According to r2SCAN meta-GGA, NiPtBe2 (100) (No. 225) (nonmagnetic calculation) has a surface energy of 2.21 J/m2.

At the r2SCAN meta-GGA level, cubic perovskite RbTaO3 (100) shows a surface energy of 0.63 J/m2.

At the r2SCAN meta-GGA level, Th3Au4Sn4 (112) (No. 121) (remark: may be polar) shows a surface energy of 1.14 J/m2.

According to r2SCAN meta-GGA, Li2Ni2Ga3 (0001) (No. 160) (nonmagnetic calculation) (remark: perhaps lowered by a distortion) has a surface energy of 0.70 J/m2.